With DFT-PBE, we obtain for Ba₄FeNiO₈ in Pc (biaxially strained by +2.25% in the (001) plane, cell otherwise fixed) a largest local spin magnetic moment μ_spin of 2.577 Bohr magnetons, an energy difference ΔE with respect to the unstrained lattice of 6.576 meV/atom and an average of the two in-plane principal stresses (tension taken as positive) of 2.756 GPa.

With DFT-PBEsol, we obtain for CdHgZn2S4 in P3m1 (-1% biaxial strain in the (10-10) plane) an energy difference ΔE with respect to the unstrained lattice of 1.434 meV/atom and an average of the two in-plane principal stresses (tension taken as positive) of -1.055 GPa.